Computed values

We ran r2SCAN on TiNbB4 [Immm] and found that its imaginary dielectric function ε2 (interband only) at 0.5 eV is 46, its imaginary dielectric function ε2 (interband only) at 0.75 eV is 33, its imaginary dielectric function ε2 (interband only) at 1 eV is 27, its imaginary dielectric function ε2 (interband only) at 1.25 eV is 22, its imaginary dielectric function ε2 (interband only) at 1.5 eV is 19 and its imaginary dielectric function ε2 (interband only) at 2 eV is 15. We ran r2SCAN on CaAu2Sn [Fm-3m] and found that its imaginary dielectric function ε2 (interband only) at 0.5 eV is 33, its imaginary dielectric function ε2 (interband only) at 0.75 eV is 71, its imaginary dielectric function ε2 (interband only) at 1 eV is 50, its imaginary dielectric function ε2 (interband only) at 1.25 eV is 61, its imaginary dielectric function ε2 (interband only) at 1.5 eV is 32 and its imaginary dielectric function ε2 (interband only) at 2 eV is 8.3.